We ran r2SCAN+rVV10 on the reaction Si-CH3 + HF → Si-F + CH4 of one molecule with one Si-CH3 bond in organosilica glass (SiCOH) with Si:CH3 = 3:2 (model composition Si27C18O45H54) (attack at the Si of one SiO3C1 unit, 1.83 Å bond taken as typical, leaving C attached to 3 H and 1 Si at 110°, 110° and 113° to this bond) (remark: the glass is a bond-switching model) and found that its zero-point vibrational energy correction for the pre-reactive complex with respect to the separated molecule and glass is 0.08 eV, its ZPE of the transition state minus that of the free gas and the empty glass is -0.02 eV and its ZPE-corrected minus uncorrected reaction energy (relative to the free gas and the empty glass, by-product released to the gas phase) is 0.03 eV.
We ran DFT (PBEsol) on ZrO2 + 6.25 at.% Mg (cation basis), orthorhombic Pbca, antipolar, with 3.12% of O sites empty to balance the dopant charge (fully relaxed, single Zr30Mg2O62 SQS) (remark: not checked against measurements) and found that its ΔE vs. Pca2_1 is -7.2 meV per formula unit.
When C2H4 adsorbate on 4H-SiC(0001) with a complete Si–OH termination layer (molecular adsorbate, areal density 1.02 nm⁻²) is calculated with r2SCAN+rVV10 (remark: an idealized termination), the d_min(C_ads···H_surf), nonbonded is 2.53 Å, the largest change in d(C–C) from the free to the adsorbed molecule is 0.001 Å and the largest Δd(C-H) on adsorption is 0.001 Å.
When the F_O–H_i center in cubic scandium sesquioxide [Ia-3, #206] (most favourable atomic arrangement for each defect charge) is calculated with DFT (r2SCAN) (remark: not checked against measurements), the Ω_rel at q = 0 is 4.1 Å3, the biaxial strain coefficient of the defect formation energy ((001) plane, tensile positive), lowest value over all orientations, charge state 0 is -59 meV/%, the largest (most positive or least negative) strain derivative of the formation energy among defect orientations, (001) biaxial tension, q = 0 is -44 meV/%, the rate of change of the formation energy with uniaxial-stress tensile strain along [110], q = 0, lowest value over orientations is -35 meV/% and the strain derivative of the defect formation energy for uniaxial stress along [110] (tensile strain positive), charge state 0, maximum over defect orientations is -5 meV/%.
When W_5 cluster on the clean m-HfO2(-111) surface (lowest-energy geometry found, no chemical reaction with the support) is calculated with rev-vdW-DF2 (remark: the same calculation in r2SCAN+rVV10 missed its lab check; rests on an intact structure that is metastable against reacting with the surface), the cluster binding energy per atom vs. separated adatoms on the surface (positive = bound) is 3.27 eV, the adatom detachment energy (one atom, final state an isolated adatom) is 4.24 eV, the excess energy per atom relative to the bulk metal is 2.83 eV, the mean adsorption energy per atom relative to free atoms (positive = exothermic) is 5.90 eV and the E_3 + E_2 − EN (adsorbed clusters, N the total number of atoms) is 5.02 eV.
We ran DFT (r2SCAN) on sulfur at the coincidence interface joining the (111) face of copper to the tantalum-terminated (0001) face of trigonal Ta2N (one solute per 0.72 nm² of interface, lattice-matched at 13:9 surface cells with a 13.9° twist, mismatch strain of -1.2% and -1.2% taken up by Ta2N) (remark: not checked against measurements; an idealized interface, with no sites tried inside the Ta2N) and found that its min E_seg vs. substitutional solute in bulk Cu (E_seg < 0: segregation favored) is -0.87 eV.
When inward diffusion of B at the Ta(110) surface (1.6 B atoms/nm², from its most stable site on the surface to that up to 2.15 Å deep) is calculated with BEEF-vdW on rescaled rev-vdW-DF2 geometries (remark: not checked against measurements), the zero-point-exclusive overall barrier height is 1.01 eV.
When a nonpolar o-phase (Pbcn) ZrO2 (111) film with 3 layers of metal ions and vacuum on both sides (clean slab, indexed to a 5.0 × 5.6 × 5.2 Å bulk cell) is calculated with PBEsol on r2SCAN+rVV10 geometries (remark: not checked against measurements), the energy of the parent bulk crystal relative to the bulk monoclinic (P21/c) phase is 159.5 meV per cation.